At the DFT-PBEsol level, Pb3CdS4 (C2/m, No. 12) shows a formation enthalpy of -0.55 eV per atom.
At the DFT-PBEsol level, RhZnCu4 (F-43m, No. 216) shows a formation enthalpy of 0.05 eV per atom.
According to DFT (r2SCAN), TiNi3Cu2 (P4/mmm, No. 123) has a formation enthalpy of -0.16 eV per atom.
According to r²SCAN+D3(BJ), CdSnAs2 (cadmium tin diarsenide) (P-4m2, No. 115) (remark: doubtful: it includes the strain energy of another functional's geometry) has a formation enthalpy of -0.16 eV per atom. Measurements on CdSnAs2 (I-42d) find a formation enthalpy of -0.157 eV/atom.
According to DFT-PBEsol, TiV2WN4 (P3m1) has a formation enthalpy of -1.24 eV per atom.
According to DFT (LDA), TiIrRuCu (Pmmm, No. 47) has a formation enthalpy of -0.37 eV per atom.
According to WC, In3Sb2 (P-3m1, No. 164) (remark: doubtful: it includes the strain energy of another functional's geometry) has a formation enthalpy of 0.02 eV per atom.
According to hybrid DFT (HSE06), AuCoPd2As2 (P-4m2, No. 115) (remark: doubtful) has a formation enthalpy of -0.15 eV per atom.
According to hybrid DFT (HSE06), NaAuC2 (P4/mmm, No. 123) has a formation enthalpy of 0.22 eV per atom.
At the hybrid DFT (HSE06) level, Hg2SnGeAs3P (P1) shows a formation enthalpy of -0.04 eV per atom.
According to hybrid DFT (HSE06), ordered LiIn0.5Ga0.5Te2 (I-4, No. 82) has a formation enthalpy of -0.76 eV per atom.
According to rSCAN, CuCd2GaTe4 (I-42m, No. 121) (remark: doubtful: it includes the strain energy of another functional's geometry) has a formation enthalpy of -0.43 eV per atom.